Calculated properties

Q: What does harmonic transition-state theory on rev-vdW-DF2 give for the reaction Zn(C2H5)Cl* → ZnCl* + C2H5* on Rh(111) (remark: this method missed its lab check on barriers; only an estimate, as no saddle converged; a reactant or product has no intact minimum)?
A: The common logarithm of the rate constant of the back reaction in s⁻¹ per site, at 300 °C and unit coverages is 7.1.